{"formula": "In₂Al₂GaP₅", "sg": "C2, #5", "xc": "GFN1-xTB (tight binding)", "mean atomic volume [Å3/atom]": 23.3}